Computed values

1. the reaction Mo(C6H6)* → Mo(cyclo[CCHCHCHCHCH])* + H* on Mo(321): rev-vdW-DF2 (remark: the barrier may be too low, as DFT didn't follow the whole path) C-H bond length in the transition state (breaking bond) 1.72 Å, abs(ν_imag) at the TS, rigid slab 764 cm-1, net charge on the adsorbate at the saddle point (Bader partitioning) -1.07 e, ΔZPE‡ (forward) -0.14 eV
2. the reaction chd* → cyclo[CH2CHCHCHCHCH]* + H* on Ru(0001) precovered with 3.1 Me-amd per nm², 1.59 nm² cell, Me-amd: N,N'-dimethylacetamidinate, chd: 1,3-cyclohexadiene: rev-vdW-DF2 C-H bond length in the transition state (breaking bond) 1.38 Å, abs(ν_imag) at the TS, rigid slab 582 cm-1, net charge on the adsorbate at the saddle point (Bader partitioning) -0.55 e, ΔZPE‡ (forward) -0.13 eV
3. reaction Rh(EtCp)(cod)* → Rh(cyclo[CCH2CH2CHCHCH2CH2CH])(EtCp)* + H* on Rh(211) precovered with 11.2 H per nm², 1.78 nm² cell, cod: 1,5-cyclooctadiene: rev-vdW-DF2 (remark: the barrier may be too high, as the path starts above the reactants' lowest state) C-H bond length in the transition state (breaking bond) 1.59 Å, abs(ν_imag) at the TS, rigid slab 719 cm-1, net charge on the adsorbate at the saddle point (Bader partitioning) -0.02 e, ΔZPE‡ (forward) -0.17 eV
4. reaction Ni(EtCp)2* → Ni(cyclo[C(CHCH3)CHCHCHCH])(EtCp)* + H* on Al/Ni-terminated NiAl(110) precovered with 11.0 H per nm², lateral cell area: 1.64 nm²: rev-vdW-DF2 C-H bond length in the transition state (breaking bond) 1.74 Å, abs(ν_imag) at the TS, rigid slab 650 cm-1, net charge on the adsorbate at the saddle point (Bader partitioning) -0.08 e, ΔZPE‡ (forward) -0.19 eV
5. reaction MoCp2* → Mo(cyclo[CCHCHCHCH])(Cp)* + H* on Si-terminated hexagonal MoSi2(10-11): rev-vdW-DF2 (remark: a lower path, on which other bonds change too, may exist; a much lower path may exist) C-H bond length in the transition state (breaking bond) 1.39 Å, abs(ν_imag) at the TS, rigid slab 550 cm-1, net charge on the adsorbate at the saddle point (Bader partitioning) -0.31 e, ΔZPE‡ (forward) -0.18 eV
6. H abstraction step Ir(N,N′-dimethylacetamidinate)(CO)2* → Ir(CH3NC(CH3)NCH2)(CO)2* + H* on iridium(111) at an Si precoverage of 7.4 nm⁻², 1.61 nm² cell, Me-amd: N,N'-dimethylacetamidinate: rev-vdW-DF2 (remark: the surface itself rearranges) C-H bond length in the transition state (breaking bond) 1.83 Å, abs(ν_imag) at the TS, rigid slab 622 cm-1, net charge on the adsorbate at the saddle point (Bader partitioning) -1.11 e, ΔZPE‡ (forward) -0.18 eV
7. reaction Ti(N(CH3)2)2* → Ti(CH3NCH2)(N(CH3)2)* + H* on Si/Ti-terminated Ti5Si3(0001): rev-vdW-DF2 (remark: the program warned about an electronic state) C-H bond length in the transition state (breaking bond) 1.41 Å, abs(ν_imag) at the TS, rigid slab 622 cm-1, net charge on the adsorbate at the saddle point (Bader partitioning) -0.20 e, ΔZPE‡ (forward) -0.09 eV